DFT results

1. KNaMoBr₆ (P3̄1c, #163): r²SCAN+U+rVV10 effective density of valence states at 300 K 1.4e+20 per cm³, distance to the next valence band of its spin 0.00 eV, distance to the valence top of the other spin 0.31 eV
2. Ca₃Rh₄Ge₁₃ (Pm3̄n, #223): DFT-r2SCAN volume 18.4 Å³/atom
3. Zr₂PdPt (Amm2, #38): DFT-r2SCAN states at the Fermi level per eV per atom of its element (Zr 4d) 0.53, states at the Fermi level per eV per atom of its element (Pd 4d) 0.087, states at the Fermi level per eV per atom of its element (Pt 5d) 0.099
4. Pd₄Ag₃Al (I4/mmm, #139): DFT-r2SCAN field gradient Vzz (Pd) -4.05 ×10²¹ V/m², field gradient's asymmetry (Pd) 0.15, quadrupole coupling size (Pd) 64.6 MHz, highest NQR line (Pd) 19.3 MHz, field gradient Vzz (Al) -0.53 ×10²¹ V/m², field gradient's asymmetry (Al) 0.00
5. YZrNi₄ (F4̄3m, #216): DFT-r2SCAN interband ε2 (0.5 eV) 60, interband ε2 (0.75 eV) 82, interband ε2 (1 eV) 38, interband ε2 (1.25 eV) 40, interband ε2 (1.5 eV) 51, interband ε2 (2 eV) 26
6. Ca₆Ag₂S (P2₁/c, #14): DFT-r2SCAN volume 31.5 Å³/atom
7. Ba₃ScPu₂O₉ (P3m1, #156): r²SCAN+U electrons per atom (filled shells, Ba 5p) 5.9, band centre from the valence band top (filled shells, Ba 5p) -12.12 eV, electrons per atom (filled shells, Sc 3d) 1.2, band centre from the valence band top (filled shells, Sc 3d) -3.13 eV, electrons per atom (filled shells, Pu 6d) 1.5, band centre from the valence band top (filled shells, Pu 6d) -3.68 eV
8. TiCuGe (Pnma): DFT-r2SCAN elastic constant (C11) 225 GPa, elastic constant (C12) 127 GPa, elastic constant (C13) 74.3 GPa, elastic constant (C22) 207 GPa, elastic constant (C23) 127 GPa, elastic constant (C33) 250 GPa
9. Nb₃MnFe₈ (R3m, #160): DFT-r2SCAN formation energy -0.05 eV/atom
10. Nb₃V₃B₄ (Amm2, #38): DFT-r2SCAN mean interband ε2 from 800 to 2500 nm 40
11. CaY2In3 (P4/mmm): DFT-r2SCAN mean Bader basin volume (Ca) 15.2 Å³, mean Bader basin volume (Y) 18.7 Å³, mean Bader basin volume (In) 36.4 Å³
12. Hf4GeSe5 (C2/m): DFT-r2SCAN mean Bader charge (Hf) 1.88 e, mean Bader charge (Ge) -1.86 e, mean Bader charge (Se) -1.13 e